DFT results

- CdAg$_{2}$GeSeTe$_{3}$ in Aem2, Cm configuration, 42% heteroatomic pairs: HSE06 (remark: doubtful: it includes the strain energy of another functional's geometry) energy relative to the Cm order with 50% unlike pairs 1.081 meV/atom
- In4TeSeS2 in #1, Cm order with 60% unlike pairs: rev-vdW-DF2 energy relative to the Cm order with 50% unlike pairs -2.535 meV/atom
- CdAg$_{2}$SiSeTe$_{3}$ in Aem2, Cm configuration, 42% heteroatomic pairs: PBE0-1/3 (remark: doubtful: it includes the strain energy of another functional's geometry) energy relative to the Cm order with 50% unlike pairs 1.026 meV/atom
- Li2PbGeS3Se in Cmc21, Cm order with 39% unlike pairs: optB86b-vdW (remark: doubtful: it includes the strain energy of another functional's geometry) energy relative to the Cm order with 50% unlike pairs 0.043 meV/atom
- Li$_{3}$AsSSe$_{3}$ in Amm2, Cm configuration, 42% heteroatomic pairs: r²SCAN energy relative to the Cm order with 50% unlike pairs 168.8 meV/atom
- Sn$_{2}$SSe$_{3}$ in C2/m, C2/m configuration, 46% heteroatomic pairs: HSE06+D3(BJ) (remark: doubtful: it includes the strain energy of another functional's geometry) energy relative to the Cm order with 50% unlike pairs 0.598 meV/atom
- MgAg2SnTe3Se in Cm: HSE06 (remark: doubtful: it includes the strain energy of another functional's geometry) energy relative to the Cm order with 50% unlike pairs -0.393 meV/atom
- ZnCu$_{2}$GeTe$_{3}$Se in Amm2, Cm configuration, 42% heteroatomic pairs: GGA-PBEsol energy relative to the Cm order with 50% unlike pairs 7.844 meV/atom
- HgAg$_{2}$GeSeTe$_{3}$ in Aem2, Cm configuration, 42% heteroatomic pairs: r²SCAN energy relative to the Cm order with 50% unlike pairs 1.491 meV/atom
- Ni$_{3}$CoTi$_{4}$ in Cm, Cm configuration, 25% heteroatomic pairs: PET-OMat-S (machine-learned potential) energy relative to the Cm order with 50% unlike pairs -7.417 meV/atom
- BaMg2AsBi in P3m1: HSE12 (remark: doubtful: it includes the strain energy of another functional's geometry) energy relative to the Cm order with 50% unlike pairs 0.018 meV/atom